Simulation summary

Compound	Space group	Theory	Calculated band gap [eV]	measured
tetragonal rutile stannic oxide	-	HSE06	2.8	band gap 3.7 eV (rutile, 0 K)
ZnBe4Se4S	P21	r²SCAN+rVV10	3.7	-
Cs4Zn3As2S2	C2/m	HSE06+D3	2.3	-
BaPdCl4	Cmc21	HSE06	3.1	-